First-principles data

Within r2SCAN+rVV10 with HSE06 band edges, the rhombohedral BaSiF₆(101̄0)/orthorhombic InOF(011) heterojunction is found to have a valence-band offset (BaSiF₆ minus InOF) of -2.47 eV and a conduction-band offset (BaSiF₆ minus InOF) of 4.70 eV.